- Nb3CN2 (#164), biaxial ε∥ = -2.4%, (0001) plane: PET-MAD-S 1.6 (machine-learned potential) volume 10.9 Å³ per atom